Computed values

With r2SCAN+rVV10, we obtain for AsH3 adsorbed on hydrogen-passivated Si0.5Ge0.5(100)-(2×1) surface with a single H on every dimer atom (slab cell with a surface area of 1.22 nm²) (remark: not checked against measurements; one random arrangement of the alloy) a molecular adsorption energy (negative if bound) of -0.22 eV.